Calculated properties

When an isolated pair of neutral Rh and Ag atoms (lowest electronic state found, head-on collision, by centre-of-mass energy) is calculated with scalar-relativistic PBE0 (remark: not checked against measurements), the apsis of the collision at 1 eV is 2.008 Å, the apsis of the collision at 3 eV is 1.894 Å, the apsis of the collision at 10 eV is 1.685 Å, the apsis of the collision at 30 eV is 1.448 Å, the apsis of the collision at 100 eV is 1.175 Å and the apsis of the collision at 300 eV is 0.928 Å.
When the isolated neutral Si–Se diatomic system (lowest electronic state found, head-on collision, vs. center-of-mass energy) is calculated with scalar-relativistic MP2 (remark: not checked against measurements), the apsis of the collision at 1000 eV is 0.4944 Å and the apsis of the collision at 3000 eV is 0.3249 Å.
We ran scalar-relativistic CCSD(T) on an isolated pair of neutral I and Ta atoms (lowest electronic state found, head-on collision, by centre-of-mass energy) (remark: not checked against measurements; lacks spin-orbit coupling, which matters here) and found that its apsis of the collision at 10 eV is 1.794 Å, its apsis of the collision at 30 eV is 1.568 Å, its apsis of the collision at 100 eV is 1.271 Å and its apsis of the collision at 300 eV is 1.003 Å.
When the isolated neutral V–Y diatomic system (lowest electronic state found, head-on collision, vs. center-of-mass energy) is calculated with scalar-relativistic ωB97M-V (remark: not checked against measurements), the apsis of the collision at 1000 eV is 0.574 Å and the apsis of the collision at 3000 eV is 0.395 Å.
When the isolated neutral H–Au diatomic system (lowest electronic state found, head-on collision, vs. center-of-mass energy) is calculated with scalar-relativistic CCSD(T) (remark: not checked against measurements), the apsis of the collision at 1 eV is 1.086 Å, the apsis of the collision at 3 eV is 1.028 Å, the apsis of the collision at 10 eV is 0.904 Å, the apsis of the collision at 30 eV is 0.741 Å, the apsis of the collision at 100 eV is 0.544 Å and the apsis of the collision at 300 eV is 0.376 Å.
When the isolated neutral Ti–Zr diatomic system (lowest electronic state found, head-on collision, vs. center-of-mass energy) is calculated with scalar-relativistic LDA (remark: not checked against measurements), the apsis of the collision at 1000 eV is 0.571 Å and the apsis of the collision at 3000 eV is 0.3932 Å.
We ran scalar-relativistic Hartree-Fock on the isolated neutral Mg–Sb diatomic system (lowest electronic state found, head-on collision, vs. center-of-mass energy) (remark: not checked against measurements) and found that its apsis of the collision at 1 eV is 2.310 Å, its apsis of the collision at 3 eV is 2.055 Å, its apsis of the collision at 10 eV is 1.691 Å, its apsis of the collision at 30 eV is 1.338 Å, its apsis of the collision at 100 eV is 1.019 Å and its apsis of the collision at 300 eV is 0.779 Å.
We ran scalar-relativistic r²SCAN on an isolated pair of neutral C and F atoms (lowest electronic state found, head-on collision, by centre-of-mass energy) (remark: not checked against measurements) and found that its apsis of the collision at 1000 eV is 0.229 Å and its apsis of the collision at 3000 eV is 0.1254 Å.
When the isolated neutral K–Tc diatomic system (lowest electronic state found, head-on collision, vs. center-of-mass energy) is calculated with scalar-relativistic MP2 (remark: not checked against measurements; less sure, as one determinant describes the pair poorly), the apsis of the collision at 1 eV is 2.280 Å.
We ran scalar-relativistic MP2 on the isolated neutral V–Mn diatomic system (lowest electronic state found, head-on collision, vs. center-of-mass energy) (remark: not checked against measurements) and found that its apsis of the collision at 100 eV is 0.864 Å, its apsis of the collision at 300 eV is 0.685 Å, its apsis of the collision at 1000 eV is 0.507 Å and its apsis of the collision at 3000 eV is 0.3415 Å.
We ran scalar-relativistic MP2 on the isolated neutral C–Br diatomic system (lowest electronic state found, head-on collision, vs. center-of-mass energy) (remark: not checked against measurements) and found that its apsis of the collision at 1000 eV is 0.3808 Å and its apsis of the collision at 3000 eV is 0.2336 Å.
When the isolated neutral F–La diatomic system (lowest electronic state found, head-on collision, vs. center-of-mass energy) is calculated with scalar-relativistic r²SCAN (remark: not checked against measurements; the basis may hold a barely bound electron too tightly), the apsis of the collision at 3000 eV is 0.3267 Å.